Calculated properties

Mo(110)-(2×1) with 0.5 ML of O in threefold hollow sites, surface Mo atom (bonded to O and 10 Mo, and to C of the adsorbate; 1.0 Å below the adsorbate-free surface's top heavy atom) beside intact adsorbed Mo(CO)6, coverage 0.89 per nm² / RPBE ΔSCF on r2SCAN+rVV10 geometries (remark: its lab check passed, but had no case like this; at best metastable, as a reacted form is lower) / core-level Mo 3d5/2 binding energy (from the Fermi level, calibrated to one measured line): 227.98 eV / core-level Mo 3d5/2 binding-energy shift (relative to the substrate's own line): 0.08 eV
amorphous In-Ga-Zn oxide (In:Ga:Zn = 3:1:2), O atom (bonded to 3 In and 1 Zn; 3.98 Å from the defect) at an O vacancy holding two H (charge +2; as one H on metal and a hydroxyl; the missing O was bonded to 2 In, 1 Ga and 1 Zn; nearest metals In at 2.0 Å, In at 2.2 Å, Ga at 2.2 Å, Zn at 2.9 Å and Ga at 3.4 Å) / r2SCAN (remark: such values missed their lab check; a learned potential made the glass) / quadrupole coupling C_Q of ¹⁷O: 1.43 MHz / field-gradient asymmetry η: 0.32
a-InGaZnO4, O atom (bonded to 1 In, 1 Ga and 1 Zn at 1.83 to 2.17 Å) (the higher in coupling of 2 such), defect-free, quenched sample 4 / LAK on r2SCAN geometries (remark: such values missed their lab check; a learned potential made the glass) / quadrupole coupling C_Q of ¹⁷O: 5.05 MHz
dried a-SiO2 slab with a free OH coverage of 1.4 nm⁻² and strained Si exposed at the surface, surface Si atom (bonded to 3 O, and to C of the adsorbate; 1.3 Å below the adsorbate-free surface's top heavy atom) beside reacted CF2 (inserted into a surface Si-O bond), coverage 0.69 per nm² / PBEsol ΔSCF on r2SCAN+rVV10 geometries (remark: its lab check passed, but had no case like this; one small patch, and a learned potential made the glass; the surface is metastable, as it has a lower form; other products may be lower) / core-level Si 2p3/2 binding energy (from the vacuum level of the adsorbate-free surface, calibrated to one measured line): 108.59 eV / core-level Si 2p3/2 binding-energy shift (relative to the substrate's own line): 0.02 eV
reaction Al(Me-amd)(CH3)* → Al(CH3)* + Me-amd* on Cu(111), Me-amd: N,N'-dimethylacetamidinate / harmonic transition-state theory on optB88-vdW//rev-vdW-DF2 (remark: the same calculation in rev-vdW-DF2 missed its lab check on barriers) / log10 of the forward rate constant in s⁻¹ (200 °C): -0.7 / log10 of the forward rate constant in s⁻¹ (300 °C): 1.4 / log10 of the forward rate constant in s⁻¹ (400 °C): 2.9 / log10 of the backward rate constant in s⁻¹ (300 °C, per site at unit coverages): 10.6
Ta (Im-3m), Ta vacancy at the 1/2⟨111⟩ 71° mixed dislocation, Burgers vector 1/2⟨111⟩, line along ⟨111⟩, glide plane (110), one defect per 8.5 Å of line / RPBE on PBEsol geometries (remark: the same calculation in r2SCAN missed its lab check) / binding energy to the dislocation (positive if they attract): 1.85 eV
gaseous SbOCl2, name: dichlorooxoantimony / ωB97X-D3(BJ) / harmonic wavenumber (mode 1 of 6 in ascending order): 136 cm-1 / harmonic wavenumber (mode 2 of 6 in ascending order): 145 cm-1 / harmonic wavenumber (mode 3 of 6 in ascending order): 164 cm-1 / harmonic wavenumber (mode 4 of 6 in ascending order): 380 cm-1 / harmonic wavenumber (mode 5 of 6 in ascending order): 396 cm-1 / harmonic wavenumber (mode 6 of 6 in ascending order): 590 cm-1
H-covered Si(001)-(2×1) with unrebonded SB step edges, apart from the reacting sites, reaction SiH2Cl2(g) → SiHCl2* + H* (dissociative adsorption) at two neighbouring atoms of a step's edge (bare Si and bare Si), 4.73 nm² cell / r2SCAN+rVV10 / zero-point correction to the activation barrier (from the adsorbed state): -0.06 eV / zero-point correction to the transition-state energy (relative to the separated reactants): -0.04 eV / zero-point correction to the adsorption energy before reaction: 0.01 eV / zero-point correction to the reaction energy (from the separated reactants to the product): 0.03 eV